We ran PBE0-D3(BJ)//ωB97X-D3(BJ) on the gas-phase dissociative ionization e⁻ + WF5(OtBu) → WF5 + OtBu⁺ (rearranged) + 2 e⁻ (remark: not checked against measurements) and found that its thermochemical threshold at 0 K is 9.93 eV.
We ran r2SCAN-D4//ωB97X-D3(BJ) on ion-pair dissociation of gaseous Zn(OSiH₃) into Zn⁺ and SiH₃O⁻ by electron impact (remark: not checked against measurements) and found that its thermochemical threshold at 0 K is 8.45 eV.
We ran ωB97M-V//ωB97X-D3(BJ) on I⁻ formation from gas-phase PtI by electron attachment with loss of atomic Pt (remark: not checked against measurements; includes a large, rough spin-orbit shift; a ground state's spin is unsure) and found that its thermochemical threshold at 0 K is -0.42 eV.
When the dissociation of an isolated SiHFClI molecule into SiFClI and H⁻ upon capture of a free electron is calculated with PBE0-D3(BJ)//ωB97X-D3(BJ) (remark: not checked against measurements), the thermochemical threshold at 0 K is 3.06 eV.
We ran PBE0-D3(BJ)//ωB97X-D3(BJ) on dissociative electron capture by gaseous CH₃CCl₃ to form atomic hydrogen and CCl₃CH₂⁻ (a loose cluster of fragments) (parent molecule: 1,1,1-trichloroethane) (remark: not checked against measurements) and found that its thermochemical threshold at 0 K is 0.91 eV.
When the gas-phase dissociative electron attachment e⁻ + OCH3 → HCHO + H⁻ (parent molecule: methoxy radical) is calculated with r2SCAN-D4//ωB97X-D3(BJ) (remark: not checked against measurements), the thermochemical threshold at 0 K is 0.45 eV.
When the gas-phase dissociative ionization e⁻ + B(NMe3) → B⁺ + NMe3 + 2 e⁻ is calculated with CCSD(T)//ωB97X-D3(BJ) (remark: not checked against measurements), the thermochemical threshold at 0 K is 9.14 eV.
We ran ωB97M-V//ωB97X-D3(BJ) on the dissociation of an isolated SiHFClBr molecule into SiFClBr and H⁻ upon capture of a free electron (remark: not checked against measurements) and found that its thermochemical threshold at 0 K is 3.21 eV.
When the gas-phase ion-pair formation e⁻ + Hf(OMe)3(SMe) → Hf(OMe)2(SMe)⁺ + OCH3⁻ + e⁻ is calculated with ωB97M-V//ωB97X-D3(BJ) (remark: not checked against measurements), the thermochemical threshold at 0 K is 9.76 eV.
When the gas-phase dissociative ionization e⁻ + Si(NEt2) → Si⁺ + NEt2 + 2 e⁻ is calculated with r2SCAN-D4//ωB97X-D3(BJ) (remark: not checked against measurements), the thermochemical threshold at 0 K is 12.03 eV.
We ran PBE0-D3(BJ)//ωB97X-D3(BJ) on dissociative ionization of gaseous HfCl(NH₂)₂ by electron impact to give HfCl(NH₂) + NH₂⁺ + 2 e⁻ (remark: not checked against measurements; the spin-orbit correction may lower a closed shell slightly too much) and found that its thermochemical threshold at 0 K is 15.57 eV.
When the gas-phase ion-pair formation e⁻ + BBr3(NCMe) → BBr3⁻ + MeCN⁺ + e⁻ (NCMe: acetonitrile) is calculated with PBE0-D3(BJ)//ωB97X-D3(BJ) (remark: not checked against measurements), the thermochemical threshold at 0 K is 11.38 eV.